DFT results

[the study of doping limits (r2SCAN, against HSE06's band edges)] Al3CuP2Se2 in #115: upper limit of the Fermi level under n-type doping, measured down from the CBM = 0.78 eV, p-type doping limit relative to the valence band maximum = 0.22 eV, doping limit (lesser of n-type and p-type) = 0.22 eV